| formula | space group | system | method | remark | result |
|---|---|---|---|---|---|
| Sr2HfZrO6 | No. 124 | - | DFT-PBEsol | doubtful | hole effective mass mh* harmonically averaged over directions 2.507 mₑ |
| MgCd4Zn3O8 | No. 6 | uniaxially strained by -2.4% along [001] | DFT-r2SCAN | - | hole effective mass mh* harmonically averaged over directions 0.493 mₑ; strain energy per atom 2.021 meV atom⁻¹; stress along the uniaxial loading direction (positive for tension) -1.810 GPa |
| Ga3AlO6 | Cm | +0.8% biaxial strain in the (001) plane | DFT-PBEsol | doubtful | hole effective mass mh* harmonically averaged over directions 4.535 mₑ |
| Zr4O7S | No. 25 | - | DFT-r2SCAN | - | hole effective mass mh* harmonically averaged over directions 1.194 mₑ |
| YInTaNbO8 | No. 3 | - | mBJ | - | hole effective mass mh* harmonically averaged over directions 2.357 mₑ |
| Ge2NF | No. 31 | - | DFT (LDA) | - | hole effective mass mh* harmonically averaged over directions 0.608 mₑ |
| MgZn3O4 | No. 9 | (001)-plane biaxial strain: -3%, cell clamped out of plane | DFT-PBEsol | - | hole effective mass mh* harmonically averaged over directions 0.691 mₑ; strain energy per atom 21.76 meV atom⁻¹; mean in-plane stress σ∥ (positive = tensile) -10.01 GPa |
| SnPbZrTiO6 | No. 44 | - | DFT-PBEsol | - | hole effective mass mh* harmonically averaged over directions 0.547 mₑ |
| SbFeO3 | No. 99 | - | DFT-r2SCAN | - | hole effective mass mh* harmonically averaged over directions 0.635 mₑ; maximum spin magnetic moment on a single atom 3.942 μB |
| AuBS2 | No. 122 | - | DFT-PBEsol | - | hole effective mass mh* harmonically averaged over directions 0.641 mₑ |
| SnPtS4 | No. 74 | strained +3% in shear between [100] and [010] | DFT-PBEsol | - | hole effective mass mh* harmonically averaged over directions 0.659 mₑ; strain energy per atom 1.252 meV atom⁻¹; shear component of the stress tensor 0.612 GPa |
| Ca2AsF | No. 164 | - | DFT-r2SCAN | - | hole effective mass mh* harmonically averaged over directions 0.352 mₑ |